Calculations on the (112̄0) surface plane of ordered In₀.₇₅Al₀.₂₅As (space group No. 156) (t_film = 10.5 Å) with r2SCAN yield a surface formation energy of 0.53 J/m2.
With r2SCAN, we obtain for the (101̄0) surface plane of O₃Re (space group No. 191) (t_film = 9.3 Å) a surface formation energy of 1.13 J/m2.
Calculations on the (110) surface plane of Fe₂SiTi (space group No. 225) (t_film = 9.9 Å) with BEEF-vdW yield a surface formation energy of 2.80 J/m2.
With EAM (force field), we obtain for the (001) surface plane of Ag₈Pd₃ (space group No. 12) (t_film = 9.8 Å) a surface formation energy of 1.36 J/m2.
With r2SCAN, we obtain for the (110) surface of tetragonal CeC2 (space group I4/mmm) (15.7 Å film) a surface formation energy of 0.82 J/m2.
Calculations on the (001) surface plane of C₃Hf₂Zr₂ (space group No. 2) (t_film = 16.8 Å) with r²SCAN+SOC (remark: doubtful: it includes the strain energy of another functional's geometry) yield a surface formation energy of 2.16 J/m2.
Calculations on the (101̄0) surface plane of MgPb₂S₂Se (space group No. 164) (t_film = 14.0 Å) with HSE06 yield a surface formation energy of 0.36 J/m2.
Calculations on the (100) surface plane of CoSiZr (space group No. 129) (t_film = 5.6 Å) with HSE06 (remark: doubtful: it includes the strain energy of another functional's geometry) yield a surface formation energy of 2.63 J/m2.
Calculations on the (100) surface plane of O₄SiZn₂ (space group No. 121) (t_film = 11.8 Å) with HSE06 (remark: doubtful: it includes the strain energy of another functional's geometry) yield a surface formation energy of 0.91 J/m2.
Calculations on the (110) surface of WRhPt (space group I4mm) (3.9 Å film) with PBEsol yield a surface formation energy of 2.89 J/m2.
Calculations on the (112̄0) surface plane of CsPo (space group No. 194) (t_film = 6.2 Å) with HSE06 (remark: doubtful: it includes the strain energy of another functional's geometry) yield a surface formation energy of 0.17 J/m2.
Calculations on the (110) surface of AuAgIn (space group I4mm) (4.5 Å film) with r2SCAN (remark: doubtful: it includes the strain energy of another functional's geometry) yield a surface formation energy of 0.63 J/m2.
Calculations on the (101) surface of U2N2Te (space group I4/mmm) (3.7 Å film) with HSEsol (remark: doubtful: it includes the strain energy of another functional's geometry) yield a surface formation energy of 1.03 J/m2.
Calculations on the (010) surface of Sc5ZrRh6 (space group Cmmm) (6.7 Å film) with r2SCAN yield a surface formation energy of 1.70 J/m2.
Calculations on the (100) surface plane of Ni₄O₅Zn (space group No. 12) (t_film = 4.3 Å) with r2SCAN (remark: not the ground state; doubtful) yield a surface formation energy of 2.43 J/m2.
Calculations on the (100) surface plane of MgO₃Ti (space group No. 2) (t_film = 20.1 Å) with LDA (remark: doubtful: it includes the strain energy of another functional's geometry) yield a surface formation energy of 0.96 J/m2.